Formula & System & Functional & Remark & Change in the ideal tensile strength from the clean boundary's [%] \\
\hline
fcc Cu Σ5 (210)[001] symmetric tilt GB with H on an interstitial site & 30-site bicrystal (narrowest width 3.6 Å, GBs 12 Å apart) with one H per 0.14 nm² of GB, stretched normal to the GB plane at 0 K with the lateral cell vectors frozen & r2SCAN meta-GGA & not checked against measurements & -26.9 \\
Σ9 (221)[1$\bar{1}$0] symmetric tilt grain boundary in face-centred cubic Al with Pb replacing Al at the boundary & 80-site bicrystal (narrowest width 5.6 Å, GBs 14 Å apart) with one Pb per 0.48 nm² of GB, stretched normal to the GB plane at 0 K with the lateral cell vectors frozen & RPBE & not checked against measurements; the boundary with Pb rearranged before its highest stress; the clean boundary rearranged before its highest stress & -22.5 \\